First-principles data

With HSE06 + SOC, we obtain for In0.8125Ga0.1875As0.3125P0.6875/In0.875Ga0.125As0.5P0.5 on InP(001) an E_c(In₀.₈₇₅Ga₀.₁₂₅As₀.₅P₀.₅) - E_c(In₀.₈₁₂₅Ga₀.₁₈₇₅As₀.₃₁₂₅P₀.₆₈₇₅) of -0.113 eV, an E_v(In₀.₈₁₂₅Ga₀.₁₈₇₅As₀.₃₁₂₅P₀.₆₈₇₅) - E_v(In₀.₈₇₅Ga₀.₁₂₅As₀.₅P₀.₅) of -0.113 eV, a calculated E_g(In₀.₈₁₂₅Ga₀.₁₈₇₅As₀.₃₁₂₅P₀.₆₈₇₅) of 1.10 eV and a calculated E_g(In₀.₈₇₅Ga₀.₁₂₅As₀.₅P₀.₅) of 0.872 eV. With HSE06 + SOC, we obtain for the GaAs₁₋ₓSbₓ (x = 0.625)/InₓGa₁₋ₓAs (x = 0.6875) heterojunction, coherently strained to (110)-oriented GaAs₀.₃₇₅Sb₀.₆₂₅ an E_c(In₀.₆₈₇₅Ga₀.₃₁₂₅As) - E_c(GaAs₀.₃₇₅Sb₀.₆₂₅) of -0.573 eV, an E_v(GaAs₀.₃₇₅Sb₀.₆₂₅) - E_v(In₀.₆₈₇₅Ga₀.₃₁₂₅As) of 0.434 eV, a calculated E_g(GaAs₀.₃₇₅Sb₀.₆₂₅) of 0.607 eV and a calculated E_g(In₀.₆₈₇₅Ga₀.₃₁₂₅As) of 0.469 eV. Calculations on the InₓGa₁₋ₓP (x = 0.875)/InₓGa₁₋ₓP (x = 0.125) heterojunction, coherently strained to (001)-oriented GaAs with HSE06 + SOC yield an E_c(In₀.₁₂₅Ga₀.₈₇₅P) - E_c(In₀.₈₇₅Ga₀.₁₂₅P) of 0.259 eV, an E_v(In₀.₈₇₅Ga₀.₁₂₅P) - E_v(In₀.₁₂₅Ga₀.₈₇₅P) of -0.00489 eV, a calculated E_g(In₀.₈₇₅Ga₀.₁₂₅P) of 1.49 eV and a calculated E_g(In₀.₁₂₅Ga₀.₈₇₅P) of 1.75 eV. With HSE06 + SOC, we obtain for the HgₓCd₁₋ₓS (x = 0.5)/ZnTe heterojunction, coherently strained to (001)-oriented InP an E_c(ZnTe) - E_c(Hg₀.₅Cd₀.₅S) of 2.01 eV, an E_v(Hg₀.₅Cd₀.₅S) - E_v(ZnTe) of -1.15 eV, a calculated E_g(Hg₀.₅Cd₀.₅S) of 1.16 eV and a calculated E_g(ZnTe) of 2.02 eV. With HSE06 + SOC, we obtain for the In₀.₁₂₅Al₀.₃₁₂₅Ga₀.₅₆₂₅As₀.₃₇₅P₀.₆₂₅/AlAs heterojunction, coherently strained to (001)-oriented GaAs an E_c(AlAs) - E_c(In₀.₁₂₅Al₀.₃₁₂₅Ga₀.₅₆₂₅As₀.₃₇₅P₀.₆₂₅) of -0.117 eV, an E_v(In₀.₁₂₅Al₀.₃₁₂₅Ga₀.₅₆₂₅As₀.₃₇₅P₀.₆₂₅) - E_v(AlAs) of 0.193 eV, a calculated E_g(In₀.₁₂₅Al₀.₃₁₂₅Ga₀.₅₆₂₅As₀.₃₇₅P₀.₆₂₅) of 1.90 eV and a calculated E_g(AlAs) of 1.97 eV. Calculations on the InₓGa₁₋ₓAs (x = 0.9375)/In₀.₃₁₂₅Al₀.₅Ga₀.₁₈₇₅As heterojunction, coherently strained to (001)-oriented In₀.₇₅Al₀.₂₅As with HSE06 + SOC yield an E_c(In₀.₃₁₂₅Al₀.₅Ga₀.₁₈₇₅As) - E_c(In₀.₉₃₇₅Ga₀.₀₆₂₅As) of 0.675 eV, an E_v(In₀.₉₃₇₅Ga₀.₀₆₂₅As) - E_v(In₀.₃₁₂₅Al₀.₅Ga₀.₁₈₇₅As) of 0.172 eV, a calculated E_g(In₀.₉₃₇₅Ga₀.₀₆₂₅As) of 0.333 eV and a calculated E_g(In₀.₃₁₂₅Al₀.₅Ga₀.₁₈₇₅As) of 1.18 eV. With HSE06 + SOC, we obtain for In0.8125Ga0.1875P/In0.6875Al0.3125As on In0.625Al0.375As(001) an E_c(In₀.₆₈₇₅Al₀.₃₁₂₅As) - E_c(In₀.₈₁₂₅Ga₀.₁₈₇₅P) of -0.0950 eV, an E_v(In₀.₈₁₂₅Ga₀.₁₈₇₅P) - E_v(In₀.₆₈₇₅Al₀.₃₁₂₅As) of -0.191 eV, a calculated E_g(In₀.₈₁₂₅Ga₀.₁₈₇₅P) of 1.28 eV and a calculated E_g(In₀.₆₈₇₅Al₀.₃₁₂₅As) of 0.990 eV. Calculations on the GaSb/GaAs₁₋ₓSbₓ (x = 0.75) heterojunction, coherently strained to (001)-oriented InP₀.₇₅Sb₀.₂₅ with HSE06 + SOC yield an E_c(GaAs₀.₂₅Sb₀.₇₅) - E_c(GaSb) of -0.304 eV, an E_v(GaSb) - E_v(GaAs₀.₂₅Sb₀.₇₅) of 0.114 eV, a calculated E_g(GaSb) of 0.646 eV and a calculated E_g(GaAs₀.₂₅Sb₀.₇₅) of 0.456 eV. Calculations on the InAs₁₋ₓPₓ (x = 0.25)/InP heterojunction, coherently strained to (110)-oriented GaP₀.₂₅Sb₀.₇₅ with HSE06 + SOC yield an E_c(InP) - E_c(InAs₀.₇₅P₀.₂₅) of 0.252 eV, an E_v(InAs₀.₇₅P₀.₂₅) - E_v(InP) of 0.412 eV, a calculated E_g(InAs₀.₇₅P₀.₂₅) of 0.589 eV and a calculated E_g(InP) of 1.25 eV. With HSE06 + SOC, we obtain for the Ge₁₋ₓSnₓ (x = 0.125)/Si₁₋ₓGeₓ (x = 0.40625) heterojunction, coherently strained to (001)-oriented Ge₀.₉Sn₀.₁ an E_c(Si₀.₅₉₃₇₅Ge₀.₄₀₆₂₅) - E_c(Ge₀.₈₇₅Sn₀.₁₂₅) of -0.288 eV, an E_v(Ge₀.₈₇₅Sn₀.₁₂₅) - E_v(Si₀.₅₉₃₇₅Ge₀.₄₀₆₂₅) of 0.350 eV, a calculated E_g(Ge₀.₈₇₅Sn₀.₁₂₅) of 0.280 eV and a calculated E_g(Si₀.₅₉₃₇₅Ge₀.₄₀₆₂₅) of 0.342 eV.